Calculated properties

## sinoite (Si₂N₂O), F-B pair (F_O–B_Si), charge -1, spin 1/2, about C1 symmetry, nucleus: N with 3 Si at 1.70 to 1.80 Å, 1.8 Å from the atom with the most spin
r2SCAN on HSE06 geometries results
remark: this charge is never the stable one; in a test radical the isotropic part was over 25% off the all-electron value
isotropic hyperfine parameter A_iso of ¹⁴N: 6.76 MHz
axial part b of the ¹⁴N hyperfine interaction (A∥ = a_iso + 2b): 0.72 MHz

## wurtzite GaN, P-Mn pair (P_N–Mn_Ga), charge 0, spin 2, about C3v symmetry, nucleus: N with 4 Ga at 1.98 to 2.01 Å, 2.65 Å from the atom with the most spin
DD-PBE0 on HSE06 geometries results
isotropic hyperfine parameter A_iso of ¹⁴N: 0.99 MHz
axial part b of the ¹⁴N hyperfine interaction (A∥ = a_iso + 2b): 0.21 MHz
¹⁴N quadrupole coupling constant e²qQ/h: 0.49 MHz
spin-up minus spin-down electron count in the atom's Voronoi cell: 0.011 electrons

## c-BN, Si-Mg pair (Si_B–Mg_B), charge +1, spin 1/2, about Cs symmetry, nucleus: N with 3 B at 1.53 to 1.54 Å and 1 Mg at 1.84 Å, with the most spin
HSE06 results
isotropic hyperfine parameter A_iso of ¹⁴N: 28.8 MHz
axial part b of the ¹⁴N hyperfine interaction (A∥ = a_iso + 2b): 27.2 MHz
¹⁴N quadrupole coupling constant e²qQ/h: 1.40 MHz
quadrupole asymmetry parameter: 0.04
spin-up minus spin-down electron count in the atom's Voronoi cell: 0.478 electrons
atomic s spin population ρ_s (PAW sphere): 0.017 electrons

## wurtzite AlN (P6₃mc), Cr-for-Al substitution (Cr_Al), charge -2, spin 5/2, about C3v symmetry, nucleus: N with 4 Al at 1.88 to 1.90 Å, 3.22 Å from the atom with the most spin
PBEsol on HSE06 geometries results
isotropic hyperfine parameter A_iso of ¹⁴N: 2.06 MHz
axial part b of the ¹⁴N hyperfine interaction (A∥ = a_iso + 2b): 0.26 MHz
¹⁴N quadrupole coupling constant e²qQ/h: -0.12 MHz
spin-up minus spin-down electron count in the atom's Voronoi cell: 0.023 electrons

## beta-Si₃N₄, Re-for-Si substitution (Re_Si), charge +2, spin 1/2, about Cs symmetry, nucleus: N with 2 Si at 1.78 to 1.80 Å and 1 Re at 1.84 Å, 1.84 Å from the atom with the most spin, mean of 2 alike
DD-PBE0 on HSE06 geometries results
isotropic hyperfine parameter A_iso of ¹⁴N: -4.10 MHz
axial part b of the ¹⁴N hyperfine interaction (A∥ = a_iso + 2b): 1.97 MHz
¹⁴N quadrupole coupling constant e²qQ/h: 0.70 MHz
spin-up minus spin-down electron count in the atom's Voronoi cell: 0.018 electrons